Ti4CoSn in P4/mcc, In substituting for Sn, 1 in 4 / r2SCAN / substitution energy E_sub 0.39 eV
hexagonal yttrium indium oxide in P6_3cm, Sb substitutional on In, 1 out of 6 / optB88-vdW (remark: doubtful: it includes the strain energy of another functional's geometry) / substitution energy E_sub 1.56 eV
Mn3FeB4 in Pm, Pt substituting for Fe, 1 in 4 / r2SCAN (remark: doubtful) / substitution energy E_sub 1.39 eV
orthorhombic RbC2N2I3 in Pmmn, Te substitutional on I (1-fold site), 1 out of 12 / r2SCAN / substitution energy E_sub 1.04 eV
kesterite silver zinc tin sulfide, Pb substitutional on Sn, 1 out of 4 / MS0 (remark: doubtful: it includes the strain energy of another functional's geometry) / substitution energy E_sub 1.06 eV
rhombohedral SrIrZnSn in R3m, Pb substitutional on Sn, 1 out of 8 / HSE06 / substitution energy E_sub 0.59 eV
MAX-phase Zr2InN, C substitutional on N, 1 out of 8 / HSE06 / substitution energy E_sub 1.13 eV
Hf5Si3 in P-31m, Sr substituting for Hf (15-fold site), 1 in 30 / PBEsol / substitution energy E_sub 2.43 eV
tetragonal Zr2MoSi2 in P4/mbm, Ga substitutional on Si, 1 out of 12 / r2SCAN+SOC / substitution energy E_sub 0.70 eV
TeOSe in P21/m, P substituting for Se, 1 in 8 / r2SCAN+D3(BJ) / substitution energy E_sub 1.57 eV
tetragonal STO, Ce substitutional on Sr, 1 out of 8 / HSE06 (remark: doubtful: it includes the strain energy of another functional's geometry) / substitution energy E_sub -1.44 eV
alpha-NbPd3, Hf substitutional on Nb, 1 out of 9 / r2SCAN / substitution energy E_sub -1.59 eV
tetragonal ScCoFeGe2 in I-4m2, Zn substitutional on Fe, 1 out of 5 / HSE06 / substitution energy E_sub -0.47 eV
orthorhombic Y4AsSe3 in Cmmm, I substitutional on Se (site 1 of 2), 1 out of 12 / HSE06 (remark: doubtful: it includes the strain energy of another functional's geometry) / substitution energy E_sub 2.60 eV
hexagonal Mg2Mo3O8 in P6_3mc, Fe substitutional on Mg (4-fold site), 1 out of 4 / PBEsol (remark: doubtful: this method may have relaxed the cell to another structure than the given one) / substitution energy E_sub 3.68 eV
rhombohedral Hg2Zn6S5Se3 in R3m, As substitutional on Se (site 1 of 3), 1 out of 9 / HSE06 / substitution energy E_sub 2.40 eV
orthorhombic Ba2CdSe3 in Pnma, In substitutional on Cd, 1 out of 8 / r2SCAN+rVV10 (remark: doubtful) / substitution energy E_sub 0.85 eV
rhombohedral Sc3Rh4Zn in R-3m, Lu substitutional on Sc (14-fold site), 1 out of 12 / PBEsol / substitution energy E_sub 0.34 eV
Nb3Ir in Pm-3n, Sb substituting for Ir, 1 in 8 / r2SCAN / substitution energy E_sub 1.21 eV
Hf2Zr2SSe7 in P3m1, Te substituting for Se (site 2 of 7), 1 in 28 / rVV10 / substitution energy E_sub 0.75 eV
ZrInTe in P4/nmm, I substituting for Te, 1 in 8 / r2SCAN / substitution energy E_sub 0.40 eV
hexagonal Ti5Ge3 in P6_3/mcm, Sc substitutional on Ge, 1 out of 12 / HSE06 / substitution energy E_sub 4.09 eV
orthorhombic In3AlAs3Sb in Pmm2, S substitutional on Sb, 1 out of 4 / r2SCAN+SOC (remark: doubtful: it includes the strain energy of another functional's geometry) / substitution energy E_sub -0.30 eV
hexagonal YCu2Zn3 in P6/mmm, Cd substitutional on Cu, 1 out of 12 / PET-OMat-S (machine-learned potential) / substitution energy E_sub 0.56 eV